Calculated properties

cubic GaSb (space group F-43m), in shear on (001) along [110], other stresses relaxed; DFT-r2SCAN; true shear stress at a shear strain of 21%: 7.18 GPa; true shear stress at a shear strain of 24.5%: 7.71 GPa; true shear stress at a shear strain of 28%: 8.02 GPa; true shear stress at a shear strain of 31.5%: 7.89 GPa; true shear stress at a shear strain of 35%: 7.13 GPa
cubic ScN (space group Fm-3m), in shear on (001) along [110], other stresses relaxed; DFT-PBEsol; true shear stress at a shear strain of 1.4%: 2.39 GPa; true shear stress at a shear strain of 3.5%: 5.93 GPa; true shear stress at a shear strain of 7%: 11.6 GPa; true shear stress at a shear strain of 10.5%: 16.8 GPa; true shear stress at a shear strain of 14%: 21.4 GPa; true shear stress at a shear strain of 17.5%: 25.1 GPa
rhombohedral GeTe (space group R3m), polar rhombohedral structure, in shear on (01-1-1) along [10-11], other stresses relaxed; DFT-r2SCAN (remark: past the peak, where the crystal may have given way); true shear stress at a shear strain of 4.4%: 0.82 GPa
tetragonal AlTi (space group P4/mmm), L10 structure, in shear on (001) along [100], other stresses relaxed; RPBE; true shear stress at a shear strain of 1.4%: 1.50 GPa; true shear stress at a shear strain of 3.5%: 3.71 GPa; true shear stress at a shear strain of 7%: 7.22 GPa; true shear stress at a shear strain of 10.5%: 10.3 GPa; true shear stress at a shear strain of 14%: 12.7 GPa; true shear stress at a shear strain of 17.5%: 14.2 GPa
BeTe (space group F-43m), in shear on (111) along [11-2], other stresses relaxed; DFT-r2SCAN; true shear stress at a shear strain of 42%: 7.04 GPa; true shear stress at a shear strain of 45.5%: 7.10 GPa
cubic AlNi<sub>3</sub> (space group Pm-3m), L12 structure, in shear on (111) along [1-10], other stresses relaxed; DFT-r2SCAN; true shear stress at a shear strain of 15.8%: 6.72 GPa; true shear stress at a shear strain of 17.5%: 6.30 GPa
hexagonal Co (space group P6<sub>3</sub>/mmc), in shear on (10-10) along [0001], other stresses relaxed; DFT-r2SCAN; true shear stress at a shear strain of 8.8%: 3.96 GPa; true shear stress at a shear strain of 9.2%: 3.94 GPa; true shear stress at a shear strain of 9.6%: 3.78 GPa
cubic W (space group Pm-3n), A15 structure, in shear on (001) along [110], other stresses relaxed; RPBE; true shear stress at a shear strain of 21%: 17.8 GPa; true shear stress at a shear strain of 24.5%: 19.0 GPa